Simulation summary

| Compound | Case | Method | Remark | Result |
|---|---|---|---|---|
| Ge(100)-(2×1), with one I on each dimer atom | etch step (*Ge)2(*GeI)GeI + Br(g) → (*Ge)2GeIBr + *GeI• (Br• breaking the Ge-Ge dimer bond), 1.28 nm² cell | rev-vdW-DF2//r2SCAN+rVV10 | not checked against measurements; its electronic state is in doubt; other bonds change too; without the halogen atom's spin-orbit coupling | minimum ΔE$_{rxn}$ over the sites sampled (separated reactants → product) -1.17 eV |
| Al(iPr-amd)(CH$_3$)$_2$(ads) → Al(CH$_3$)$_2$(ads) + iPr-amd(ads) on NiAl(100) with Al termination | iPr-amd: N,N'-diisopropylacetamidinate | optB88-vdW//rev-vdW-DF2 | this method puts whole depositions too far uphill | reaction energy for separately adsorbed reactants and products -0.41 eV |
| the reaction SiHBr2* → SiBr2* + H* on Si-terminated hexagonal MoSi2(10-11) | - | optB88-vdW//rev-vdW-DF2 | not checked against measurements; the surface itself rearranges; a bond is so stretched that an adsorbate may be little more than its pieces | reaction energy for separately adsorbed reactants and products -0.51 eV |
| cyclo[C(O)CCH$_2$CHCHCHCHCH]* → cyclo[C(O)CCH$_2$CHCHCCHCH]* + H* on Rh(100) | - | optB88-vdW//rev-vdW-DF2 | not checked against measurements | reaction energy for separately adsorbed reactants and products -0.17 eV |